compound  symmetry  theory  heat of formation [eV/atom]
tetragonal V2Fe4GeSi  P4/mmm, No. 123  DFT (r2SCAN)  -0.25
cubic Fr2NaCuF6  Fm-3m, No. 225  DFT (r2SCAN)  -2.52
Zr8Si  I4/mmm  DFT (r2SCAN)  -0.14
orthorhombic Pa5CN4  Immm, No. 71  DFT (r2SCAN)  -1.56
Ag2CuIBr2  Cmc21  r2SCAN+rVV10  -0.30
monoclinic Ni3V(PO4)4  Pm, No. 6  r2SCAN+U  -2.04
Rb3Ho3HfS8  R-3m  r2SCAN+rVV10  -2.12
hexagonal FeRu6P4  P-6m2, No. 187  DFT (r2SCAN)  -0.44
orthorhombic MgScZrS4  Imma, No. 74  DFT (r2SCAN)  -1.89
Sc8SnSb5  I-4  DFT (r2SCAN)  -0.97
monoclinic NiCuZn4  C2/m, No. 12  DFT (r2SCAN)  -0.13
Ca2MgAu4Sn3  P-4m2  DFT (r2SCAN)  -0.57
rhombohedral RbCu2PuBr6  R-3, No. 148  r2SCAN+rVV10  -1.24
tetragonal Y2NiPt3Ge4  P-4m2, No. 115  DFT (r2SCAN)  -0.88
orthorhombic TlCaBiO4  Imma, No. 74  DFT (r2SCAN)  -1.58
C17H11Cl2CuHgN5  P-1  r2SCAN+rVV10  0.00